Crystal, Space group, Case, Functional, Remark, Result
Re2MoO9, Cmmm, "oxygen-site phosphorus (site 4 of 4), sublattice concentration 1/18", PBEsol, -, density of states within about 0.4 eV of the Fermi energy 0.387 states/eV per atom
Si2GeN4, Imma, -, PBE, -, maximum zone-centre vibrational frequency of the computational cell 882.0 1/cm; Ge3N4–Si3N4 mixing energy (Fd-3m endmembers as reference) 64.80 meV atom⁻¹
β-cesium chromium trichloride, -, -, r2SCAN, not the ground state, unit-cell edge length a 12.62 Å; b 7.223 Å; lattice parameter c 6.260 Å; ρ 3.391 g cm⁻³; avg. NN distance rNN 2.645 Å; lattice parameter β (conventional cell) 91.46 deg
ordered In0.5Ga0.5P0.5As0.5, I212121, -, PBE, -, unit-cell edge length a 5.832 Å; b 5.836 Å; lattice parameter c 11.75 Å
α-sodium disulfide(10-10) slab, -, film thickness 17.7 Å, revTPSS, -, ionisation energy 3.82 eV
Na2LiSc3S6, P2/m, -, HSE06, -, calculated largest gap near EF 0.968 eV; calculated energy gap between occupied and unoccupied states 0.968 eV
Si2CGe(11-20) slab, P3m1, film thickness 8.6 Å, PBEsol, -, γ_surf 0.38 J/m²
Ag5CuSn2, Pmm2, -, PBEsol, -, unit-cell edge length a 4.712 Å; b 5.822 Å; lattice parameter c 5.099 Å
Cs2SnClI5, I4mm, -, MACE-MPA-0 (machine-learned potential), -, volume per atom 46.6 Å3/atom
Y2PdNiBi2, R3m, "nickel-site cobalt, sublattice concentration 1/4", r2SCAN, -, substitution energy E_sub 1.06 eV
Nb3Al5, Pmmm, "neutral aluminum-site vacancy (site 2 of 4), calculated in a cell of 32 atoms", PBEsol, -, density of states within about 0.4 eV of the Fermi energy 0.501 states/eV per atom
ordered Hf0.5Zr0.5NCl, -, isolated sheet, PBEsol, -, ionisation energy 6.61 eV